Computed values

Q: What does rev-vdW-DF2 give for the O<sub>3</sub>/Ru(10-15) adsorption system (remark: this method missed its lab check on binding energies; some starts fell apart, so it may be short-lived)?
A: The harmonic-oscillator adsorption free energy at 10 Pa, 200 °C is -2.84 eV, the harmonic-oscillator adsorption free energy at 10 Pa, 300 °C is -2.60 eV and the harmonic-oscillator adsorption free energy at 10 Pa, 400 °C is -2.37 eV.

Q: What does rev-vdW-DF2 give for the Mo(CO)(NO)/Mo(111) adsorption system (remark: some starts fell apart, so it may be short-lived)?
A: The Bader net charge Q<sub>ads</sub> is -1.61 e, the ΔΦ upon adsorption (1 adsorbate per 1.2 nm²) is 0.46 eV and the highest harmonic vibrational frequency of the adsorbate is 1302 1/cm.

Q: What does HSE06 on r2SCAN geometries give for slip by 1/2[1-10] on (110) in Si (Fd-3m) (remark: not checked against measurements)?
A: The unstable stacking fault energy γ<sub>usf</sub> with relaxation only normal to the slip plane is 2200 mJ/m².

Task: estimate the PBEsol result for polar orthorhombic (space group No. 29) ZrO<sub>2</sub> with Si on 3.12% of cation sites and uncompensated V_O on 3.12% of the O sublattice (stress-free, one quasi-random Zr31SiO62 cell, uniform polarization reversal with the polar and spacer layers swapping roles) (remark: not checked against measurements).
Answer: energy barrier to polarisation reversal, ΔE<sub>b</sub> 45.9 meV per formula unit, ΔE between final and initial polarization states, E<sub>final</sub> − E<sub>initial</sub>, with dopants kept on their original sites 37.2 meV per formula unit and P<sub>sp</sub> (half the switching charge along c) 50.1 μC cm⁻²

Task: estimate the rev-vdW-DF2 result for the reaction SiH4* → SiH3* + H* on Si-terminated CoSi2(111) precovered with 16.1 Si per nm² (1.12 nm² cell) (remark: this method missed its lab check on clean surfaces' barriers; the clean surface's value is doubtful; it binds differently on the clean surface).
Answer: change in transition-state energy from the clean surface, with both energies relative to the gas 0.77 eV

Task: estimate the HSE06 on r2SCAN geometries result for an In atom (bonded to 5 O; to 6 O without the defect; 2.49 Å from the defect) at an O vacancy holding one H (charge -1; as H on metal; the missing O was bonded to 2 In and 2 Zn; nearest metals In at 1.6 Å, In at 1.9 Å, In at 2.5 Å, Zn at 2.5 Å and Zn at 2.8 Å) in a-InGaZnO (In:Ga:Zn = 5:1:6) (remark: such values missed their lab check, which had only other elements; a learned potential made the glass; it may ionize in a larger cell; metals trap two of the electrons, and in HSE06 such forms are almost never as stable as charge +1; includes a lasting rearrangement of the glass; the sign means little, as η is near 1).
Answer: ¹¹⁵In NQCC (C_Q) 140 MHz

Task: estimate the PBE0-D3(BJ)//ωB97X-D3(BJ) result for the gas-phase dissociative electron attachment e⁻ + GeMe2(NH2)2 → GeMe(NH2)2⁻ + CH3 (remark: not checked against measurements).
Answer: thermochemical threshold at 0 K 1.98 eV

Q: What does PBE0-D3(BJ) give for gaseous P(SiH3)Cl2?
A: The molecular dipole moment is 1.54 D, the energy of the highest occupied molecular orbital is -7.30 eV, the calculated E<sub>gap</sub> (HOMO-LUMO) is 5.77 eV, the zero-point energy (ZPE) is 75.4 kJ mol⁻¹, the absolute entropy at 298 K (standard state) is 346 J/(mol K) and the harmonic wavenumber of the strongest infrared band is 866 1/cm.

Q: What does r2SCAN give for the Al adatom on Al-terminated D023 Al3Zr(110) (ideal cut, lowest-energy termination) (remark: not checked against measurements; uses lower magnetic states in which it wasn't relaxed)?
A: The harmonic TST attempt frequency for the [-110] hop is 21 THz and the magnitude of the imaginary frequency at the saddle point, along [-110] is 2.9 THz.

Task: estimate the LAK + Boltzmann transport with a constant mean free path result for β-NTa<sub>2</sub> (r2SCAN structure) (remark: the same calculation in r2SCAN missed its lab check; so anisotropic that a polycrystal's value can lie far from the mean).
Answer: ordinary low-field Hall coefficient R<sub>H</sub> for B ∥ a at 295 K (negative for electrons) -0.381 ×10⁻¹⁰ m³/C, low-field ordinary Hall coeff. (295 K, B ∥ c, n-type negative) 1.00 ×10⁻¹⁰ m³/C and directional mean of the ordinary Hall coefficient for ω<sub>cτ</sub> ≪ 1 at 295 K (R<sub>H</sub> < 0 for electrons) 0.080 ×10⁻¹⁰ m³/C

Task: estimate the r2SCAN molecular dynamics result for one impact of a neutral 8 eV He atom on clean (100)-oriented tungsten surface (incident along the normal, on a line that passes 0.93 Å from W at the top and 1.44 Å from W 1.5 Å below the top, slab at 0 K, depths below the host's highest atom, negative above it) (remark: one trajectory, not a mean).
Answer: ΔE<sub>pot</sub>(t = 90.5 fs) 0.26 eV

Task: estimate the r2SCAN+rVV10 result for a C atom (in C5MoO5; bonded to O and Mo; C-O 1.15 Å, C-Mo 1.96 Å) of the adsorbed product of the step Mo(CO)6 → Mo(CO)5* + CO on α-cristobalite SiO<sub>2</sub>(101) surface with 4.9 single silanol groups per nm² (coverage 0.61 per nm²) (remark: the product may have lower forms).
Answer: height above the topmost non-hydrogen atom of the adsorbate-free surface 3.6 Å

Task: estimate the r2SCAN result for an O atom (bonded to 3 Ga and 1 Zn; 4.00 Å from the defect) at interstitial H (charge -1; as a hydroxyl; nearest metals Zn at 2.7 Å, Ga at 2.7 Å, Zn at 2.7 Å, In at 2.8 Å and In at 3.0 Å) in a-InGaZnO (In:Ga:Zn = 4:2:3) (remark: such values missed their lab check; a learned potential made the glass; metals trap two of the electrons, and in HSE06 such forms are almost never as stable as charge +1; includes a lasting rearrangement of the glass).
Answer: C_Q(¹⁷O) 2.43 MHz and electric field gradient asymmetry parameter 0.72

Q: What does HSE06 on r2SCAN geometries give for Ge (Fd-3m) (under a constant hydrostatic pressure of 4 GPa, in tension along [111], other stresses relaxed, stress and strain counted from the hydrostatic state) (remark: not checked against measurements)?
A: The ideal tensile strength estimated at the r2SCAN peak strain is 19.0 GPa.

Q: What does r2SCAN+rVV10//rev-vdW-DF2 give for the reaction SiClI* → SiI* + Cl* on Ru/Si-terminated CsCl-type RuSi(110) (remark: not checked against measurements)?
A: The energy of reaction with all species adsorbed separately is 0.39 eV.

Task: estimate the DD-PBE0 on HSE06 geometries result for a carbon–silicon defect pair (CO–SiHf) in monoclinic HfO<sub>2</sub> (charge +1, spin 1/2, on the O site with 4 Hf at a mean 2.20 Å, about C1 symmetry, nucleus: O with 1 C at 1.44 Å and 3 Hf at 2.12 to 2.37 Å, 1.44 Å from the atom with the most spin) (remark: this charge is never the stable one).
Answer: ¹⁷O isotropic hyperfine coupling constant -12.6 MHz, ¹⁷O axial hyperfine parameter b with A∥ = a + 2b -19.1 MHz, ¹⁷O nuclear quadrupole coupling e²Qq/h -7.30 MHz and spin density integrated over the atom's Voronoi cell 0.107 electrons

Task: estimate the HSE06-D3(BJ) on r2SCAN+rVV10 geometries result for a single N atom on a freestanding h-BN monolayer with one B vacancy (where it lands).
Answer: calculated electronic bandgap at the Gamma point (periodic sheet, 71 atoms) 4.47 eV

Task: estimate the HSE06 on r2SCAN geometries result for a Ga atom (bonded to 4 O; 3.85 Å from the defect) at interstitial H (charge +1; as a hydroxyl; nearest metals Ga at 2.5 Å, In at 2.7 Å, In at 3.0 Å, In at 3.3 Å and Zn at 3.5 Å) in a-InGaZnO (In:Ga:Zn = 2:1:1) (remark: such values missed their lab check; a learned potential made the glass).
Answer: ⁷¹Ga QCC (C_Q) 21.0 MHz

Task: estimate the LAK ΔSCF on r2SCAN geometries result for an O atom (neighbours Ga at 1.85 Å (which has 4 O), Ga at 1.89 Å (4 O), Zn at 1.98 Å (4 O)) in a-InGaZnO (In:Ga:Zn = 1:3:2) (defect-free, quenched sample 1) (remark: not checked against measurements; a learned potential made the glass).
Answer: O 1s binding energy relative to the average for oxygen in the defect-free film 0.12 eV

Q: What does vdW-DF2 give for SiHCl<sub>3</sub>/Ni(111), clean surface (coverage 1.20 per nm², reacted: split into SiCl2 (on Ni), H (on Ni) and Cl (on Ni), 1 Si-H and 1 Si-Cl bonds opened) (remark: the same calculation in r2SCAN+rVV10 missed its lab check; other products may be lower)?
A: The ΔE<sub>ads</sub>, reactive, from the gas phase (exothermic < 0) is -1.35 eV.

Q: What does ωB97X-D3(BJ) give for gaseous CH3CCl3⁺ (doublet, in loosely held pieces, cation of: 1,1,1-trichloroethane)?
A: The energy of zero-point vibrations is 1.241 eV, the lowest vibrational frequency in the harmonic approximation is 46 1/cm and the highest harmonic vibrational frequency is 3207 1/cm.

Task: estimate the r2SCAN-D4//ωB97X-D3(BJ) result for gaseous AlCl3(PH3) (name: trichloro(phosphine)aluminium) (remark: not checked against measurements; DFT may falsely share the charge between the ion's pieces).
Answer: adiabatic ionisation energy (cation relaxes to weakly associated fragments) 9.75 eV

Task: estimate the HISS result for an O vacancy near the interface of SiO<sub>2</sub> on a Si<sub>0.75</sub>Ge<sub>0.25</sub>(110) layer strained to the Si lattice (0.9 Å into the amorphous SiO2 from interface 2, at a site bonded to 2 Si, Fermi level at the VBM of Si0.75Ge0.25, against O2 molecules) (remark: one site in one model; not checked against measurements).
Answer: E<sub>f</sub> (q = 0) 5.53 eV

Task: estimate the LDA result for cation-deficient wurtzite GaN with 4.17% of cation sites vacant to compensate Ti on 12.5% of cation sites (stress-free, one quasi-random Ga40Ti6N48 cell) (remark: not checked against measurements).
Answer: ε<sub>⊥</sub>(0) relative to c at fixed strain 10.59 and static k value along c at fixed strain 11.77

Task: estimate the CCSD(T)-corrected RPA+rSE//r2SCAN+rVV10 result for GaMe3 adsorbed on β-Si3N4(0001) with 6.0 NH2 and 6.0 NH per nm² (coverage 0.67 per nm², intact) (remark: not checked against measurements).
Answer: adsorption energy (negative if bound) -1.01 eV

Task: estimate the RPBE on r2SCAN+rVV10 geometries result for a ferroelectric o-phase (Pca21) HfO<sub>2</sub> (001) layer between two grounded O-terminated RuO<sub>2</sub> (100) contacts (8 cation planes thick, rutile RuO2 strained to fit the film, abrupt single-domain model, polarization counted from cubic fluorite) (remark: not checked against measurements; an electrode reconstructed; sensitive to spin).
Answer: electric field in the film perpendicular to the interfaces (positive in the polarisation direction) -8.9 MV/cm

Task: estimate the PBEsol on r2SCAN geometries result for molybdenum at a substitutional site (MoTa) in Ta (Im-3m) (remark: not checked against measurements).
Answer: Mo defect formation energy (reference: elemental bulk Mo) -0.32 eV

Q: What does HSE06 give for titanium at an interstitial site (Ti<sub>i</sub>) in B-O<sub>5</sub>Ta<sub>2</sub> (remark: a lower state may be missing; a further charge may be stable; this method missed its lab check)?
A: The upper limit of the stable charge-state range is 4 e.

Q: What does harmonic transition-state theory on RPBE//rev-vdW-DF2 give for the reaction W((CH3)3CN)(N(CH3)2)2* → W(N(CH3)2)2* + (CH3)3CN* on Si-terminated tetragonal WSi2(112)?
A: The log10(k<sub>f</sub>/s⁻¹) at 200 °C is -1.0, the log10(k<sub>f</sub>/s⁻¹) at 300 °C is 1.5, the log10(k<sub>f</sub>/s⁻¹) at 400 °C is 3.2 and the log10(k<sub>rev</sub>/s⁻¹) at 300 °C, per site at unit coverages is 0.8.

Q: What does optB88-vdW//rev-vdW-DF2 give for the reaction [RuCl2(CO)3]2(g) + 13 SiH2Cl2(g) → Ru2Si3(s) + 10 SiHCl3(g) + 6 CO(g) + 8 H2(g) (remark: this method missed its lab check, putting depositions too far uphill)?
A: The ZPE-uncorrected reaction energy (electronic energies only) is -0.15 eV, the Gibbs reaction energy at 200 °C, all gases at 1 bar each is -6.40 eV, the Gibbs reaction energy at 300 °C, all gases at 1 bar each is -7.55 eV and the Gibbs reaction energy at 400 °C, all gases at 1 bar each is -8.70 eV.

Q: What does r2SCAN give for fcc Rh(111) with 8.0 C atoms per nm², deposited at random and annealed (mean of 2 samples, 100 Å² surface cell) (remark: not checked against measurements)?
A: The share of surface-reflected electrons that conserve k∥ is 0.29 and the fraction of electrons reflected into a different band is 0.51.

Q: What does LAK on r2SCAN geometries give for an O atom (bonded to 3 Ga; 2.41 Å from the defect) at an O vacancy holding two H (charge +2; as one H on metal and a hydroxyl; the missing O was bonded to 4 Ga; nearest metals Ga at 1.8 Å, Ga at 2.1 Å, Ga at 2.2 Å, Ga at 2.4 Å and Ga at 3.3 Å) in amorphous Ga<sub>2</sub>O<sub>3</sub> (a-Ga<sub>2</sub>O<sub>3</sub>) (remark: such values missed their lab check; a learned potential made the glass)?
A: The C_Q(¹⁷O) is 4.96 MHz.